Computed values

hydroxylated bixbyite In2O3(111) substrate with 3.4 × 10¹⁴ bridging OH groups/cm², O atom (in HO2; bonded to H and O, and to In of the surface) of the adsorbed product of the step OH* + H2O2 → OOH* + H2O, coverage 0.56 per nm² by r²SCAN+rVV10 (remark: the product may have lower forms) => O–H bond length 0.97 Å, bonded O–O distance 1.47 Å, length of the O-In bond to the substrate 2.45 Å, height along the surface normal, measured from the adsorbate-free slab's topmost heavy atom 0.3 Å